Computed values

formula, symmetry, system, method, remark, result
(010) NiCo2Se4 surface, C2/m, 3.5 Å film, PBEsol, -, electronic DOS in a window of about ±0.2 eV centered on the Fermi energy 0.861 states/eV per atom
Ca3Ni7Ge2, R-3m, -, MACE-MPA-0 (machine-learned potential), -, volume per atom 15.5 Å3/atom
(110) V5Mo4Rh surface, P4/mmm, 6.4 Å film, HSE06, doubtful, electronic DOS in a window of about ±0.2 eV centered on the Fermi energy 0.875 states/eV per atom
AlSBr, C2/m, "Ge(Al) center, 1 in 12", r2SCAN, doubtful: it includes the strain energy of another functional's geometry, substitution energy 3.30 eV